| Formula | Symmetry | System | Theory | Cubic-to-harmonic force ratio in percent at classical thermal displacements | Percentage share of four-phonon interactions in the scattering of heat-conducting phonons | Percentage contribution of tunneling to thermal conductivity |
|---|---|---|---|---|---|---|
| chalcopyrite zinc silicon diarsenide | - | at 300 K | r2SCAN | 16 | 9 | 1 |
| BaNb7O9 | P4/mmm | at 600 K | r2SCAN | 20 | 16 | 6 |
| Ta3B4 | Immm | at 300 K | r2SCAN | 11 | 3 | 0.00 |
| Ba2ZnS3 | Pnma | at 300 K | r2SCAN+rVV10 | 21 | 4 | 7 |
| Y2HfS5 | Pnma | at 300 K | r2SCAN | 15 | 3 | 9 |
| Mg3NiO4 | Pm-3m | at 600 K | r2SCAN+U | 21 | 12 | 5 |
| GaCr(BO3)2 | R-3 | at 300 K | r2SCAN+U | 12 | 3 | 1 |
| Ca2TaWO6 | P2_1/c | at 600 K | r2SCAN+U | 22 | 13 | 22 |
| MnSc2Se4 | C2/m | at 300 K | r2SCAN | 19 | 8 | 6 |
| Cs2LiMnO4 | Cmc2_1 | at 300 K | r2SCAN+U | 20 | 16 | 16 |
| Ca2SnVO6 | P21/c | at 300 K | r2SCAN+U | 16 | 4 | 10 |
| CuAu-ordered GaAlAs2 | P-4m2 | at 600 K | r2SCAN | 22 | 18 | 0.00 |
| BaAg2SnSe2S2 | C2 | at 300 K | r2SCAN+rVV10 | 22 | 25 | 24 |
| CoGa2S4 | I-4 | at 600 K | r2SCAN | 25 | 12 | 1 |
| AgGeF6 | P-1 | at 300 K | r2SCAN | 18 | 21 | 9 |
| ordered RhTeI0.5Br0.5 | Cm | at 300 K | r2SCAN+rVV10 | 17 | 4 | 1 |
| SrMnPtO6 | P312 | at 600 K | r2SCAN | 21 | 12 | 9 |
| CaCuGe2O6 | P2_1/c | at 300 K | r2SCAN | 15 | 9 | 18 |
| Ga2GeO5 | Cmcm | at 300 K | r2SCAN | 13 | 20 | 18 |
| CaSnSe3 | R-3 | at 300 K | r2SCAN+rVV10 | 20 | 5 | 10 |
| CuInAl4Se8 | C2 | at 600 K | r2SCAN | 26 | 17 | 6 |
| Ba2MnScTe5 | Cmc2_1 | at 300 K | r2SCAN+rVV10 | 24 | 11 | 13 |
| scheelite samarium orthovanadate | - | at 600 K | r2SCAN | 20 | 7 | 14 |
| La2GaSbO7 | Imma | at 300 K | r2SCAN | 14 | 10 | 16 |
| TlRe3Se4Cl2 | P-1 | at 600 K | r2SCAN+rVV10 | 18 | 28 | 38 |
| Sc5Si3 | P6_3/mcm | at 300 K | r2SCAN | 14 | 9 | 5 |
| MgMnF6 | R-3 | at 300 K | r2SCAN+U | 16 | 14 | 4 |
| ordered Cd0.5Zn0.5O | Pmn2_1 | at 300 K | r2SCAN | 23 | 13 | 1 |
| AgCoPdO4 | Imma | at 600 K | r2SCAN+U | 19 | 11 | 8 |
| AgMg(CO3)2 | P-1 | at 300 K | r2SCAN | 14 | 11 | 4 |
| ZrSnO3 | R-3 | at 600 K | r2SCAN+rVV10 | 23 | 10 | 6 |
| B2 TiCo | Pm-3m | at 300 K | r2SCAN | 11 | 17 | 0.00 |